Computed values

rhombohedral PbSiP2 (R3m, no. 160) by PBE+rVV10L -> volume 26 Å³/atom
B2 caesium bromide by GW (G0W0 from PBE) -> calculated smallest direct gap 6.417 eV; vs lab value: band gap 7.3 eV (CsCl type, mostly low-temperature values)
hexagonal MgCu2TiO4 (P-6m2, no. 187) by rigid-ion Morse (force field) -> lowest optical phonon at the zone centre (negative if imaginary) 119.8 cm⁻¹
MnVAsSb (P3m1) by WC -> net magnetic moment 0.9 μB/atom
Bi5Sb3Se12 (Pm), +1.8% shear strain between [100] and [010] by HSE06@PBE -> calculated band gap 1.4 eV
trigonal SnReTe4 (P3m1, no. 156) by rev-vdW-DF2 -> density 7.956 g/cm³, mean distance to the nearest neighbour 2.840 Å, lattice constant a 3.975 Å, lattice constant c 12.44 Å, mean distance from the Te site to its 3 nearest neighbours 2.844 Å
Al2AsSb (R3m), +1% biaxial strain in the (11-20) plane by HSE06@PBE -> calculated band gap 0.8 eV
Zn2ZrTiO6 (C2/m), +2% biaxial strain in the (001) plane by DFT (r2SCAN) -> mean electron effective mass 1.30 m_e
monoclinic Li2N2S3O3 (C2, no. 5), +2% uniaxial deformation along [100] by DFT (r2SCAN) -> mean electron effective mass 2.11 m_e
orthorhombic HfZr2GeO8 (Amm2, no. 38) by DFT (PBEsol) (remark: doubtful) -> hole mass (harmonic mean over directions) 1.569 m_e
trigonal SnGe7Pb4 (P3m1, no. 156) by DFT (PBEsol) -> formation energy 0.3 eV/atom
tetragonal TiMn4Al8 (I4/mmm, no. 139) by BLYP -> volume 15 Å³/atom